interstitial C near the interface of nitrided SiO2 on the polar faces of 4H-SiC, 5.6 Å into the amorphous SiO2 from interface 1, the Si face, (0001), of 4H-SiC against nitrided SiO2, bonded to 1 O + 1 Si at charge +2, bonded to 1 O + 2 Si at charge -1
functional: HSE
remark: one site in one model; this method missed its lab check
isotropic C-13 hyperfine parameter of the atom with the largest spin population, charge -1: 46.6 MHz